Formula; Symmetry; Case; Method; Remark; Result
HfZr₂C₂N; P3m1; neutral Oᵢ, 24-atom supercell; r2SCAN; -; near-Fermi-level density of states (DOS, window half-width ≈ 0.4 eV) 0.143 states/eV per atom
cubic antiperovskite Ba₃SnO; -; Se_O, substituted fraction x = 1/8; r2SCAN; -; "lattice constant a 5.554 Å; average distance from the impurity site to the 6 nearest atoms 3.018 Å; atomic volume change ΔΩ/Ω0 4.875 %"
ZnTe; C222; -; HSE06; -; median optical transition energy E_med 4.249 eV
Ga3Al4P6As; R3m; neutral Al-on-Ga antisite (next to 1 As and 3 P), 42-atom cell, from the pure elements; HSE06; doubtful: it includes the strain energy of another functional's geometry; energy of formation -0.4 eV
BaLaCo₂O₅; P4/mmm; -; r2SCAN; -; "near-Fermi-level density of states (DOS, window half-width ≈ 0.4 eV) 0.532 states/eV per atom; spin polarization near the Fermi level -71.28 %; largest on-site spin moment 2.405 Bohr magnetons"
CaPd₂GaGe(100) slab; P4/nmm; 4.2 Å thick film; HSE06; -; near-Fermi-level density of states (DOS, window half-width ≈ 0.2 eV) 0.415 states/eV per atom
MgTiN2; R-3m; (11-20) surface, 10.5 Å film; HSE06; -; "mean nearest-neighbor separation 2.018 Å; slab thickness between the outermost nuclei 8.982 Å; smallest interatomic separation 1.903 Å"
L12 TiPd3; Pm-3m; -; LDA; -; near-Fermi-level density of states (DOS, window half-width ≈ 0.4 eV) 0.843 states/eV per atom
chalcopyrite CuInSe₂; I4̄2d; Ni_Cu, substituted fraction x = 1/8; r2SCAN; -; "lattice constant a 5.803 Å; length of lattice vector c 11.65 Å; average distance from the impurity site to the 4 nearest atoms 2.365 Å; atomic volume change ΔΩ/Ω0 -0.224 %"
Ca₂RuIr₃Si₄; P4̄m2; Fe_Ru, substituted fraction x = 1/4; PBEsol; -; energy of substitution 0.7 eV
WTiMo2Te8; P1; neutral Te vacancy (site 2 of 8), 24-atom cell, from the pure elements; r2SCAN+rVV10; -; energy of formation 1.7 eV
RuRh₄Al₅; P4/mmm; Ag_Ru, substituted fraction x = 1/4; r2SCAN; -; "lattice constant a 2.987 Å; length of lattice vector c 14.91 Å; average distance from the impurity site to the 8 nearest atoms 2.651 Å; atomic volume change ΔΩ/Ω0 0.740 %"
PbBiO₂F; P2₁/m; Li_Pb, substituted fraction x = 1/6; r2SCAN; doubtful: it includes the strain energy of another functional's geometry; energy of substitution 0.2 eV
LaPtGe₂(001) slab; Cmcm; 6.6 Å thick film; HSE06; doubtful: it includes the strain energy of another functional's geometry; surface formation energy 1.1 J/m^2
Ba6Au3Cu9Zn2As10; C2; close pair; PBEsol; -; near-Fermi-level density of states (DOS, window half-width ≈ 0.4 eV) 0.308 states/eV per atom
RhPCl₂; P3m1; two-dimensional structure, 3L; r2SCAN+D3(BJ); -; theoretical band gap Eg 0.5 eV